Computed values

Compound & Symmetry & Method & Result \\
\hline
Al5Cu2Dy & Immm & r2SCAN meta-GGA & crystallographic density D$_{x}$ 5.30 g/cc; formation energy with respect to competing phases 17 meV per atom; electronic density of states at the Fermi level N(E$_{F}$) 0.27 per eV per atom \\
CaPt4Ga2 & P42/mnm & r2SCAN meta-GGA & crystallographic density D$_{x}$ 13.24 g/cc; formation energy with respect to competing phases 29 meV per atom; atomization energy per atom 5.18 eV atom⁻¹; electronic density of states at the Fermi level N(E$_{F}$) 0.37 per eV per atom \\